* hydroxylated monoclinic HfO2(-111), with 2.3 terminal OH and 2.3 bridging OH per nm², O atom (bonded to C) of intact adsorbed tricarbonyl(1,3-cyclohexadiene)ruthenium, coverage 0.76 per nm²: r2SCAN+rVV10 interatomic distance between bonded O and C atoms 1.14 Å, height along the surface normal, measured from the adsorbate-free slab's topmost heavy atom 4.5 Å
* bare (0001) face of beta-Si3N4, O atom (in CH3O; bonded to C, and to Si of the surface) of reacted MeOH (split into CH3O (on Si) and H (on N)), coverage = 0.67/nm2: r2SCAN+rVV10 (remark: the surface is metastable, as it has a lower form; other products may be lower) interatomic distance between bonded O and C atoms 1.42 Å, distance from adsorbate O to the bonded surface Si atom 1.60 Å, height along the surface normal, measured from the adsorbate-free slab's topmost heavy atom 1.2 Å
* clean Ru(0001) surface, O atom (in C9H9O3Ru; bonded to C; one of 3 alike) of the adsorbed product of the step Ru(dmbd)(CO)3 → C9H9O3Ru* + H* (Ru(dmbd)(CO)3 dissociates at a C-H bond of one of the diene's methyls; dmbd = 2,3-dimethylbutadiene), coverage = 0.99/nm2: r2SCAN+rVV10 (remark: the product may have lower forms) interatomic distance between bonded O and C atoms 1.14 Å, height along the surface normal, measured from the adsorbate-free slab's topmost heavy atom 6.2 Å
* amorphous SiO2 with 4.1 F per nm², O atom (in C3H6O; bonded to C, and to Si of the surface) of reacted acetone (inserted into a surface Si-O bond), coverage 0.69 per nm²: r2SCAN+rVV10 (remark: one small patch, and a learned potential made the glass; the surface is metastable, as it has a lower form; other products may be lower) interatomic distance between bonded O and C atoms 1.43 Å, distance from adsorbate O to the bonded surface Si atom 1.61 Å, height along the surface normal, measured from the adsorbate-free slab's topmost heavy atom -2.0 Å
* clean Mo(110) surface, O atom (bonded to C, and to 2 Mo of the surface) of intact adsorbed HCOOH, coverage = 0.89/nm2: r2SCAN+rVV10 interatomic distance between bonded O and C atoms 1.41 Å, distance from O to the nearest surface Mo atom 2.13 Å, maximum bond length r_max(O–Mo_surf) 2.16 Å, height along the surface normal, measured from the adsorbate-free slab's topmost heavy atom 1.6 Å
* hydroxylated α-Al2O3(0001), with 15.3 bridging OH per nm², O atom (in C2H6AlO3; bonded to C and O; accepting an H bond from O) of the adsorbed product of the step O-AlMe2* + O3 → O-AlMe(OOOMe)* (earlier: AlMe3 monomer binds at O-H and loses Me as CH4), coverage 0.73 per nm²: r2SCAN+rVV10 (remark: the product may have lower forms) interatomic distance between bonded O and C atoms 1.42 Å, bonded O–O distance 1.46 Å, accepted H-bond length (H···acceptor, O donor) 1.95 Å, height along the surface normal, measured from the adsorbate-free slab's topmost heavy atom 2.7 Å
* bare NiAl(110) surface, O atom (bonded to C) of intact adsorbed CO, coverage = 1.08/nm2: r2SCAN+rVV10 interatomic distance between bonded O and C atoms 1.15 Å, height along the surface normal, measured from the adsorbate-free slab's topmost heavy atom 2.9 Å
* bare, distorted (100) surface of cubic TaN, O atom (in CO; bonded to C, and to Ta of the surface) of reacted CO (turned into CNO (with N from the slab, on Ta)), coverage = 0.65/nm2: r2SCAN+rVV10 (remark: the thin slab distorts; the surface is metastable, as it has a lower form; includes a rearrangement of the slab; other products may be lower) interatomic distance between bonded O and C atoms 1.21 Å, distance from adsorbate O to the bonded surface Ta atom 2.33 Å, height along the surface normal, measured from the adsorbate-free slab's topmost heavy atom 1.6 Å
* bare TiN(100), O atom (bonded to C, and to Ti of the surface) of intact adsorbed HCOOH, coverage 0.86 per nm²: r2SCAN+rVV10 (remark: at best metastable, as a reacted form is lower) interatomic distance between bonded O and C atoms 1.23 Å, distance from adsorbate O to the bonded surface Ti atom 2.18 Å, height along the surface normal, measured from the adsorbate-free slab's topmost heavy atom 2.1 Å
* 4H-SiC (P63mc), Be on Si's site next to interstitial O, 4H polytype, charge -2, Cs symmetry: HSE06 at r2SCAN's lattice O-C bond distance at the defect site 1.410 Å, Be-O bond distance at the defect site 1.531 Å
* bare Pnma-NiSi(010) (shortest cell edge along b), O atom (bonded to C, and to Si of the surface) of intact adsorbed EtCOOH, coverage = 0.89/nm2: r2SCAN+rVV10 (remark: the thin slab distorts; the surface is metastable, as it has a lower form; at best metastable, as a reacted form is lower; a bond of the surface opens) interatomic distance between bonded O and C atoms 1.39 Å, distance from adsorbate O to the bonded surface Si atom 1.69 Å, height along the surface normal, measured from the adsorbate-free slab's topmost heavy atom 1.5 Å
* clean Si(100)-p(2×2) with buckled dimers, O atom (bonded to C) of intact adsorbed CO, coverage = 0.85/nm2: r2SCAN+rVV10 interatomic distance between bonded O and C atoms 1.14 Å, height along the surface normal, measured from the adsorbate-free slab's topmost heavy atom 2.0 Å
* bare Rh(111), O atom (in C4MoO4; bonded to C and Mo) of reacted Mo(CO)6 (split into C4MoO4 (on Rh) and 2 × CO (on Rh)), coverage 1.01 per nm²: r2SCAN+rVV10 (remark: other products may be lower) interatomic distance between bonded O and C atoms 1.22 Å, interatomic distance between bonded O and Mo atoms 2.30 Å, height along the surface normal, measured from the adsorbate-free slab's topmost heavy atom 2.6 Å
* clean W(110) surface, O atom (in C5O5W; bonded to C; one of 3 alike) of the adsorbed product of the step W(CO)6 → W(CO)5* + CO*, coverage = 0.88/nm2: r2SCAN+rVV10 (remark: the product may have lower forms) interatomic distance between bonded O and C atoms 1.14 Å, height along the surface normal, measured from the adsorbate-free slab's topmost heavy atom 3.9 Å
* bare RuAl(110) surface, O atom (bonded to C, and to Al of the surface; accepting an H bond from O) of intact adsorbed acetylacetone (enol), coverage = 1.00/nm2: r2SCAN+rVV10 interatomic distance between bonded O and C atoms 1.39 Å, distance from adsorbate O to the bonded surface Al atom 1.86 Å, accepted H-bond length (H···acceptor, O donor) 1.62 Å, height along the surface normal, measured from the adsorbate-free slab's topmost heavy atom 1.9 Å
* p(2×2)-O/Ir(111) (0.25 ML, fcc hollow), O atom (bonded to C, and to Ir of the surface) of intact adsorbed CF3COOH, coverage = 0.98/nm2: r2SCAN+rVV10 (remark: at best metastable, as a reacted form is lower; a bond of the surface opens) interatomic distance between bonded O and C atoms 1.33 Å, distance from adsorbate O to the bonded surface Ir atom 2.02 Å, height along the surface normal, measured from the adsorbate-free slab's topmost heavy atom 0.8 Å
* clean Cu(111) surface, O atom (bonded to C, and to Cu of the surface) of intact adsorbed acetic acid, coverage = 1.14/nm2: r2SCAN+rVV10 interatomic distance between bonded O and C atoms 1.23 Å, distance from adsorbate O to the bonded surface Cu atom 2.07 Å, height along the surface normal, measured from the adsorbate-free slab's topmost heavy atom 2.2 Å
* clean Si-Co-Si trilayer-terminated CoSi2(111), O atom (bonded to C; one of 4 alike) of intact adsorbed W(CO)6, coverage = 0.91/nm2: r2SCAN+rVV10 (remark: partly dissociated, with a bond stretched by over 18%; at best metastable, as a reacted form is lower) interatomic distance between bonded O and C atoms 1.15 Å, height along the surface normal, measured from the adsorbate-free slab's topmost heavy atom 3.0 Å
* clean m-ZrO2(-111), O atom (in C5HF6O2; bonded to C, and to Zr of the surface; one of 2 alike) of reacted hexafluoroacetylacetone (enol) (split into C5HF6O2 (on Zr) and H (on O)), coverage = 0.75/nm2: r2SCAN+rVV10 (remark: other products may be lower) interatomic distance between bonded O and C atoms 1.26 Å, distance from adsorbate O to the bonded surface Zr atom 2.28 Å, height along the surface normal, measured from the adsorbate-free slab's topmost heavy atom 0.6 Å